- YCu$_2$Zn$_3$ intermetallic (P6/mmm): DFT (PBEsol) (remark: without LO-TO splitting) ω$_{max}$(Γ) 273 cm-1